Computed values

With PBEsol on r2SCAN geometries, we obtain for the B PKA in BN (hexagonal BN structure, bonded to 3 N, 192-atom cell at 0 K, at r2SCAN+rVV10's lattice, kicked about 3° off [-1010], 3° from pointing at a bonded neighbour, on a line that passes 0.1 Å from the N atom 1.4 Å ahead, one trajectory after a recoil of 39.1 eV) (remark: not checked against measurements) a potential energy over the perfect crystal's (at the trajectory's highest frame) of 28.13 eV.
Calculations on the N PKA in Si₂N₂O (sinoite structure, axes c < b < a, bonded to 3 Si, 200-atom cell at 0 K, kicked along [0.71 -0.33 1], 32° from pointing at a bonded neighbour, on a line that passes 0.9 Å from the Si atom 1.4 Å ahead, one trajectory after a recoil of 29.7 eV) with r2SCAN molecular dynamics yield a potential energy over the perfect crystal's (at 26.31 fs) of 16.78 eV, a potential energy over the perfect crystal's (at 38.43 fs) of 20.00 eV, a potential energy over the perfect crystal's (at 57.6 fs) of 21.16 eV, a potential energy over the perfect crystal's (at 87.22 fs) of 19.09 eV, a potential energy over the perfect crystal's (at 132.2 fs) of 18.71 eV and a potential energy over the perfect crystal's (at 196.45 fs) of 17.05 eV.
With r2SCAN molecular dynamics, we obtain for the As PKA in InGaAs₂ (CuAu-ordered zinc blende structure, bonded to 2 Ga and 2 In, 144-atom cell at 0 K, kicked along [1 -0.03 0.14], 47° from pointing at a bonded neighbour, on a line that passes 1.8 Å from the Ga atom 4.5 Å ahead, one trajectory after a recoil of 11.9 eV) a potential energy over the perfect crystal's (at 678.45 fs) of 8.19 eV.
Calculations on the Ga PKA in GaN (space group No. 186) (wurtzite structure, bonded to 4 N, 192-atom cell at 0 K, kicked about 3° off the line of one of its bonds, towards that neighbour, 3° from pointing at a bonded neighbour, 108° from the c axis, on a line that passes 0.1 Å from the N atom 1.9 Å ahead, one trajectory after a recoil of 27.1 eV) with r2SCAN molecular dynamics yield a potential energy over the perfect crystal's (at 5.2 fs) of 3.04 eV, a potential energy over the perfect crystal's (at 7.81 fs) of 6.44 eV, a potential energy over the perfect crystal's (at 11.68 fs) of 6.97 eV, a potential energy over the perfect crystal's (at 17.33 fs) of 9.36 eV, a potential energy over the perfect crystal's (at 26.34 fs) of 16.55 eV and a potential energy over the perfect crystal's (at 39.35 fs) of 19.55 eV.